Within r2SCAN+U, CaO4Ti2 (#63) (at 600 kelvin) is found to have an upper cut-off frequency enclosing 50% of the integrated spectral thermal conductivity κ(ω) of 106 1/cm and an upper cut-off frequency enclosing 90% of the integrated spectral thermal conductivity κ(ω) of 305 1/cm.
Within DFT-r2SCAN, Al2As4Ca3 (#58) (at 300 kelvin) is found to have an upper cut-off frequency enclosing 50% of the integrated spectral thermal conductivity κ(ω) of 61 1/cm and an upper cut-off frequency enclosing 90% of the integrated spectral thermal conductivity κ(ω) of 152 1/cm.
Within DFT-r2SCAN, Lu2O4Sr (#62) (at 600 kelvin) is found to have an upper cut-off frequency enclosing 50% of the integrated spectral thermal conductivity κ(ω) of 61 1/cm and an upper cut-off frequency enclosing 90% of the integrated spectral thermal conductivity κ(ω) of 151 1/cm.
Within DFT-r2SCAN, Cu2HgSiS4 (I-42m) (at 300 K) is found to have an upper cut-off frequency enclosing 50% of the integrated spectral thermal conductivity κ(ω) of 27 1/cm and an upper cut-off frequency enclosing 90% of the integrated spectral thermal conductivity κ(ω) of 86 1/cm.
BaMg3Sn2 (#12) (at 300 kelvin) was studied in DFT-r2SCAN, where its upper cut-off frequency enclosing 50% of the integrated spectral thermal conductivity κ(ω) equals 39 1/cm and its upper cut-off frequency enclosing 90% of the integrated spectral thermal conductivity κ(ω) equals 79 1/cm.
Mn2O6Sr3 (#167) (at 600 kelvin) was studied in r2SCAN+U, where its upper cut-off frequency enclosing 50% of the integrated spectral thermal conductivity κ(ω) equals 69 1/cm and its upper cut-off frequency enclosing 90% of the integrated spectral thermal conductivity κ(ω) equals 231 1/cm.
Within r2SCAN+rVV10, Ba2ZnS3 (Pnma) (at 600 K) is found to have an upper cut-off frequency enclosing 50% of the integrated spectral thermal conductivity κ(ω) of 37 1/cm and an upper cut-off frequency enclosing 90% of the integrated spectral thermal conductivity κ(ω) of 88 1/cm.
Ga2InN3 (#36) (at 600 kelvin) was studied in DFT-r2SCAN, where its upper cut-off frequency enclosing 50% of the integrated spectral thermal conductivity κ(ω) equals 76 1/cm and its upper cut-off frequency enclosing 90% of the integrated spectral thermal conductivity κ(ω) equals 206 1/cm.
HgZnS2 (Pna21) (at 300 K) was studied in DFT-r2SCAN, where its upper cut-off frequency enclosing 50% of the integrated spectral thermal conductivity κ(ω) equals 26 1/cm and its upper cut-off frequency enclosing 90% of the integrated spectral thermal conductivity κ(ω) equals 115 1/cm.
Within r2SCAN+U, FeMg2O4 (#65) (at 600 kelvin) is found to have an upper cut-off frequency enclosing 50% of the integrated spectral thermal conductivity κ(ω) of 166 1/cm and an upper cut-off frequency enclosing 90% of the integrated spectral thermal conductivity κ(ω) of 404 1/cm.
AuGaSe2 (P42/m) (at 300 K) was studied in r2SCAN+rVV10, where its upper cut-off frequency enclosing 50% of the integrated spectral thermal conductivity κ(ω) equals 30 1/cm and its upper cut-off frequency enclosing 90% of the integrated spectral thermal conductivity κ(ω) equals 115 1/cm.
Within DFT-r2SCAN, Al2Ca2O5 (#69) (at 600 kelvin) is found to have an upper cut-off frequency enclosing 50% of the integrated spectral thermal conductivity κ(ω) of 90 1/cm and an upper cut-off frequency enclosing 90% of the integrated spectral thermal conductivity κ(ω) of 570 1/cm.
Within r2SCAN+U, Ag2F4Ni (#55) (at 300 kelvin) is found to have an upper cut-off frequency enclosing 50% of the integrated spectral thermal conductivity κ(ω) of 51 1/cm and an upper cut-off frequency enclosing 90% of the integrated spectral thermal conductivity κ(ω) of 279 1/cm.
Within r2SCAN+rVV10, PbV2O6 (C2/m) (at 300 K) is found to have an upper cut-off frequency enclosing 50% of the integrated spectral thermal conductivity κ(ω) of 60 1/cm and an upper cut-off frequency enclosing 90% of the integrated spectral thermal conductivity κ(ω) of 561 1/cm.
Ca3Ga2N4 (C2/c) (at 600 K) was studied in DFT-r2SCAN, where its upper cut-off frequency enclosing 50% of the integrated spectral thermal conductivity κ(ω) equals 72 1/cm and its upper cut-off frequency enclosing 90% of the integrated spectral thermal conductivity κ(ω) equals 248 1/cm.
F6MgNi (#148) (at 600 kelvin) was studied in r2SCAN+U, where its upper cut-off frequency enclosing 50% of the integrated spectral thermal conductivity κ(ω) equals 77 1/cm and its upper cut-off frequency enclosing 90% of the integrated spectral thermal conductivity κ(ω) equals 240 1/cm.